Calculated properties

compound; space group; theory; remark; ΔH_mix relative to CuHg2BS4 (I-4) and CuZn2BS4 (I-4) [meV atom⁻¹]
BCuHgS4Zn; #82; PBEsol; doubtful: the cell and its end members may not have kept one structure; -11.59